{"formula": "KBaGa", "sg": "Cmcm", "xc": "r²SCAN", "CIELAB a* − b*": -12.4}
{"formula": "Hf3SiO8", "sg": "I-42m", "xc": "r2SCAN with the gap of HSE06, with independent particles", "k_film(193 nm)": 0.01, "index of refraction of the film at 193 nm": 2.50}
{"formula": "Ca14CuCdO16", "sg": "Pmmm", "xc": "r2SCAN+U", "ω_max(Γ) without LO-TO splitting [cm^-1]": 503}
{"formula": "Cu₃TaTe₂Se₂", "sg": "Cmm2", "xc": "HSE06", "computed minimum direct band gap [eV]": 2.56, "bandgap calculated with spin–orbit coupling (SOC) [eV]": 1.88, "ρ_calc [g/cc]": 6.37, "energy relative to the most stable decomposition products [meV atom⁻¹]": 1}
{"formula": "YPd₅Al₂", "sg": "I4/mmm", "xc": "r2SCAN, from the optical spectrum", "free-carrier plasma energy [eV]": 4.08}
{"formula": "SrFeTeO₆", "sg": "C2", "xc": "r²SCAN", "bulk elastic modulus [GPa]": 101}
{"formula": "Sr₃MgSi₈", "sg": "R32", "xc": "r²SCAN", "modulus of rigidity (G) [GPa]": 27, "Young's modulus of elasticity [GPa]": 72}
{"formula": "CrAl₇", "sg": "Fm3̄m", "xc": "r2SCAN, with a core hole", "mean Al 2p3/2 BE (with core hole) [eV]": 72.48, "site-to-site spread in Al 2p3/2 binding energy (max − min) [eV]": 0.08}
{"formula": "Sr₂La₂O₅", "sg": "Cmce", "xc": "PBEsol", "formation enthalpy [eV per atom]": -3.12}
{"formula": "Ni₄AlSi₃", "sg": "R3", "xc": "r2SCAN, harmonic", "r²SCAN maximum phonon frequency ω_max [cm^-1]": 415, "min. cell-doubling phonon freq. (r2SCAN, imaginary as negative) [cm^-1]": 105, "upper bound over lower bound of the lowest forbidden phonon frequency range (DFT-r2SCAN, 1 if there is none)": 1.07, "C_V per unit volume at 298 K (r²SCAN, harmonic) [MJ/(m³·K)]": 3.227}
{"formula": "PrCoGe", "sg": "P4/nmm", "xc": "r2SCAN, with independent particles", "k_film(193 nm)": 2.32, "index of refraction of the film at 193 nm": 1.66}
{"formula": "Nb₅Ge₃B", "sg": "P6₃/mcm", "xc": "r²SCAN", "net magnetic moment μ [μ_B/atom]": 0.00}
{"formula": "CdGa₄O₇", "sg": "C2/c", "case": "(311̄) face", "xc": "r²SCAN", "surface formation energy [J m-2]": 1.14}
{"formula": "InAlO₃", "sg": "P6₃/mmc", "xc": "r²SCAN", "In s-projected share of the CB edge states [%]": 40.1}
{"formula": "Ca2Ge3O8", "sg": "C2/m", "xc": "r²SCAN", "r2SCAN full-QHA average linear CTE at room temperature [ppm/°C]": 8.2, "percentage of the positive CTE contribution offset by negative-Grüneisen modes at room temperature (r2SCAN) [%]": 0.00}
{"formula": "MgMnTe2", "sg": "P-4m2", "xc": "HSE06", "MFP below which phonons contribute 50% of κ_lat at room temperature (HSE06, BTE) [nm]": 261.6, "relative contribution of four-phonon processes to the scattering of heat-carrying modes at room temperature, from the Boltzmann transport equation with HSE06 [%]": 25.1}